Within PBEsol, a (100) slab of Mg2CdS2Se (space group Cmc21) (12.3 Å thick film) is found to have a computed electronic band gap of 2.52 eV. A (010) slab of lanthanum sulfide (space group C2/m) (6.3 Å thick film) was studied in HSE06, where its computed electronic band gap equals 3.17 eV. In experiments on bulk La2S3 (phase not stated), the band gap is 2.91 eV. Within HSE06, a film with its surfaces parallel to the (101) planes of Pt4AgCu5 (~8 Å slab cut parallel to {501} of the tetragonal parent structure, with Co occupying the outermost Cu sites) is found to have a computed electronic band gap of 0.00 eV. A (010) slab of CsBC2F8 (space group P21/m) (3.8 Å thick film) was studied in HSE06, where its computed electronic band gap equals 7.10 eV. Within r2SCAN, Sn3PbSSeTe2 (space group I4mm) is found to have a computed electronic band gap of 0.00 eV. Within PBEsol, Ba2SnAl (space group Cm) is found to have a computed electronic band gap of 0.00 eV. Sr2TaNbO6 (space group Fm-3m) was studied in r²SCAN+rVV10, where its computed electronic band gap equals 0.00 eV. A (100) film of KAuBr3 (about 11 Å thick (on the ordered crystal's own axes), with I for the outermost Br) was studied in optB88-vdW, where its computed electronic band gap equals 0.49 eV. Within r2SCAN, a (110) slab of AgCu5Zn4 (space group P4/mmm) (6.2 Å thick film) is found to have a computed electronic band gap of 0.00 eV. A (001) slab of Ir2Co (space group C2/m) (12.0 Å thick film) was studied in r2SCAN, where its computed electronic band gap equals 0.00 eV. A (10-11) slab of Fe3AlGe (space group R-3m) (12.6 Å thick film) was studied in HSE06, where its computed electronic band gap equals 0.00 eV. A sheet of PtTeCl2 (space group P-1) (2 layers) was studied in HSE06, where its computed electronic band gap equals 2.09 eV.